1. ScZnSr$_{2}$O$_{5}$ [Cmc2$_{1}$]: r2SCAN Sr-projected ⟨ω$_{ph}$⟩ 143 1/cm, Zn-projected ⟨ω$_{ph}$⟩ 176 1/cm, Sc-projected ⟨ω$_{ph}$⟩ 219 1/cm, O-projected ⟨ω$_{ph}$⟩ 349 1/cm
2. SrCO$_{3}$ (strontium carbonate) [P2$_{1}$/m]: r2SCAN Sr-projected ⟨ω$_{ph}$⟩ 134 1/cm, C-projected ⟨ω$_{ph}$⟩ 1011 1/cm, O-projected ⟨ω$_{ph}$⟩ 485 1/cm
3. chalcopyrite magnesium germanium diarsenide: r2SCAN Mg-projected ⟨ω$_{ph}$⟩ 243 1/cm, Ge-projected ⟨ω$_{ph}$⟩ 188 1/cm, As-projected ⟨ω$_{ph}$⟩ 165 1/cm
4. SnRb$_{2}$As$_{2}$ [Ibam]: r2SCAN+rVV10 Rb-projected ⟨ω$_{ph}$⟩ 65 1/cm, Sn-projected ⟨ω$_{ph}$⟩ 136 1/cm, As-projected ⟨ω$_{ph}$⟩ 128 1/cm
5. Sr$_{3}$TeS$_{2}$ [P-3m1]: r2SCAN+rVV10 Sr-projected ⟨ω$_{ph}$⟩ 117 1/cm, Te-projected ⟨ω$_{ph}$⟩ 100 1/cm, S-projected ⟨ω$_{ph}$⟩ 191 1/cm
6. Cu$_{2}$K$_{4}$SbAs [Amm2]: r2SCAN+rVV10 K-projected ⟨ω$_{ph}$⟩ 104 1/cm, Cu-projected ⟨ω$_{ph}$⟩ 124 1/cm, Sb-projected ⟨ω$_{ph}$⟩ 101 1/cm, As-projected ⟨ω$_{ph}$⟩ 136 1/cm
7. W$_{2}$OF$_{8}$ [P1]: r2SCAN+U+rVV10 W-projected ⟨ω$_{ph}$⟩ 182 1/cm, O-projected ⟨ω$_{ph}$⟩ 473 1/cm, F-projected ⟨ω$_{ph}$⟩ 330 1/cm
8. Ca$_{3}$BO$_{3}$P [P6$_{3}$/mmc]: r2SCAN Ca-projected ⟨ω$_{ph}$⟩ 197 1/cm, B-projected ⟨ω$_{ph}$⟩ 918 1/cm, P-projected ⟨ω$_{ph}$⟩ 193 1/cm, O-projected ⟨ω$_{ph}$⟩ 475 1/cm
9. SnAuY [P6$_{3}$mc]: r2SCAN Y-projected ⟨ω$_{ph}$⟩ 137 1/cm, Au-projected ⟨ω$_{ph}$⟩ 78 1/cm, Sn-projected ⟨ω$_{ph}$⟩ 130 1/cm
10. Ta$_{3}$HfC$_{4}$ [Pm-3m]: r2SCAN Hf-projected ⟨ω$_{ph}$⟩ 169 1/cm, Ta-projected ⟨ω$_{ph}$⟩ 135 1/cm, C-projected ⟨ω$_{ph}$⟩ 593 1/cm
11. SrSi$_{7}$N$_{10}$ [Pc]: r2SCAN Sr-projected ⟨ω$_{ph}$⟩ 81 1/cm, Si-projected ⟨ω$_{ph}$⟩ 543 1/cm, N-projected ⟨ω$_{ph}$⟩ 658 1/cm
12. K$_{2}$SbCO$_{7}$P [P2$_{1}$/m]: r2SCAN K-projected ⟨ω$_{ph}$⟩ 133 1/cm, Sb-projected ⟨ω$_{ph}$⟩ 148 1/cm, C-projected ⟨ω$_{ph}$⟩ 992 1/cm, P-projected ⟨ω$_{ph}$⟩ 622 1/cm, O-projected ⟨ω$_{ph}$⟩ 483 1/cm
13. ordered NiGe$_{0.5}$Si$_{0.5}$ [P2$_{1}$/m]: r2SCAN Ni-projected ⟨ω$_{ph}$⟩ 201 1/cm, Ge-projected ⟨ω$_{ph}$⟩ 182 1/cm, Si-projected ⟨ω$_{ph}$⟩ 306 1/cm
14. TiScAgS$_{4}$ [Imma]: r2SCAN average phonon frequency ⟨ω⟩ 207 1/cm, Θ$_{D}$ from the first moment of the phonon DOS 396 K, zero-point vibrational energy (ZPVE) 38.4 meV atom⁻¹, heat capacity per unit mass at constant volume and 298 K 0.482 J/(g K)
15. CeRu4P12 [Im-3]: r2SCAN Ce-projected ⟨ω$_{ph}$⟩ 87 1/cm, Ru-projected ⟨ω$_{ph}$⟩ 222 1/cm, P-projected ⟨ω$_{ph}$⟩ 332 1/cm
16. BaBiO2Cl [Cmcm]: r2SCAN Ba-projected ⟨ω$_{ph}$⟩ 100 1/cm, Bi-projected ⟨ω$_{ph}$⟩ 117 1/cm, O-projected ⟨ω$_{ph}$⟩ 379 1/cm, Cl-projected ⟨ω$_{ph}$⟩ 111 1/cm
17. V$_{2}$MnAgO$_{7}$ [C2]: r2SCAN+U Ag-projected ⟨ω$_{ph}$⟩ 82 1/cm, Mn-projected ⟨ω$_{ph}$⟩ 250 1/cm, V-projected ⟨ω$_{ph}$⟩ 399 1/cm, O-projected ⟨ω$_{ph}$⟩ 415 1/cm
18. AuNa$_{3}$S$_{2}$ [R-3c]: r2SCAN Na-projected ⟨ω$_{ph}$⟩ 156 1/cm, Au-projected ⟨ω$_{ph}$⟩ 82 1/cm, S-projected ⟨ω$_{ph}$⟩ 214 1/cm
19. InCu$_{2}$BSe$_{4}$ [I-4]: r2SCAN Cu-projected ⟨ω$_{ph}$⟩ 114 1/cm, In-projected ⟨ω$_{ph}$⟩ 126 1/cm, B-projected ⟨ω$_{ph}$⟩ 505 1/cm, Se-projected ⟨ω$_{ph}$⟩ 170 1/cm
20. MgSi$_{16}$O$_{32}$ [P2/m]: r2SCAN Mg-projected ⟨ω$_{ph}$⟩ 75 1/cm, Si-projected ⟨ω$_{ph}$⟩ 611 1/cm, O-projected ⟨ω$_{ph}$⟩ 538 1/cm
21. CrSrSi$_{4}$O$_{10}$ [P4/ncc]: r2SCAN+U Sr-projected ⟨ω$_{ph}$⟩ 130 1/cm, Cr-projected ⟨ω$_{ph}$⟩ 249 1/cm, Si-projected ⟨ω$_{ph}$⟩ 605 1/cm, O-projected ⟨ω$_{ph}$⟩ 511 1/cm
22. Bi$_{2}$SrO$_{6}$ [P-31m]: r2SCAN Sr-projected ⟨ω$_{ph}$⟩ 121 1/cm, Bi-projected ⟨ω$_{ph}$⟩ 152 1/cm, O-projected ⟨ω$_{ph}$⟩ 400 1/cm
23. ordered BaTe$_{0.75}$S$_{0.25}$ [Pmmm]: r2SCAN+rVV10 Ba-projected ⟨ω$_{ph}$⟩ 82 1/cm, Te-projected ⟨ω$_{ph}$⟩ 87 1/cm, S-projected ⟨ω$_{ph}$⟩ 141 1/cm
24. PdTiO4 [Cmmm]: r2SCAN average phonon frequency ⟨ω⟩ 397 1/cm, Θ$_{D}$ from the first moment of the phonon DOS 761 K, largest phonon DOS gap 0 1/cm, zero-point vibrational energy (ZPVE) 73.8 meV atom⁻¹, heat capacity per unit mass at constant volume and 298 K 0.500 J/(g K)
25. Ga$_{2}$BaO$_{3}$S [Imm2]: r2SCAN Ba-projected ⟨ω$_{ph}$⟩ 88 1/cm, Ga-projected ⟨ω$_{ph}$⟩ 236 1/cm, O-projected ⟨ω$_{ph}$⟩ 420 1/cm, S-projected ⟨ω$_{ph}$⟩ 262 1/cm
26. CaB$_{6}$ (calcium boride) [Pm-3m]: r2SCAN average phonon frequency ⟨ω⟩ 622 1/cm, Θ$_{D}$ from the first moment of the phonon DOS 1193 K, largest phonon DOS gap 156 1/cm, zero-point vibrational energy (ZPVE) 115.7 meV atom⁻¹, heat capacity per unit mass at constant volume and 298 K 0.881 J/(g K); vs observed: Debye temperature = 1085 K
27. YH$_{2}$Br [P-3m1]: r2SCAN+rVV10 Y-projected ⟨ω$_{ph}$⟩ 167 1/cm, H-projected ⟨ω$_{ph}$⟩ 1002 1/cm, Br-projected ⟨ω$_{ph}$⟩ 123 1/cm
28. Ti$_{2}$CaO$_{5}$ [Pmmn]: r2SCAN Ca-projected ⟨ω$_{ph}$⟩ 196 1/cm, Ti-projected ⟨ω$_{ph}$⟩ 360 1/cm, O-projected ⟨ω$_{ph}$⟩ 436 1/cm
29. LaBa$_{3}$S$_{4}$ [P2/c]: r2SCAN+rVV10 Ba-projected ⟨ω$_{ph}$⟩ 92 1/cm, La-projected ⟨ω$_{ph}$⟩ 100 1/cm, S-projected ⟨ω$_{ph}$⟩ 194 1/cm
30. MgPt3O6 [Cmmm]: r2SCAN Mg-projected ⟨ω$_{ph}$⟩ 240 1/cm, Pt-projected ⟨ω$_{ph}$⟩ 193 1/cm, O-projected ⟨ω$_{ph}$⟩ 533 1/cm
31. Sr3Cr2O6 [I4/mmm]: r2SCAN+U Sr-projected ⟨ω$_{ph}$⟩ 144 1/cm, Cr-projected ⟨ω$_{ph}$⟩ 309 1/cm, O-projected ⟨ω$_{ph}$⟩ 375 1/cm
32. La$_{2}$SiO$_{5}$ (lanthanum monosilicate) [C2/c]: r2SCAN La-projected ⟨ω$_{ph}$⟩ 136 1/cm, Si-projected ⟨ω$_{ph}$⟩ 583 1/cm, O-projected ⟨ω$_{ph}$⟩ 422 1/cm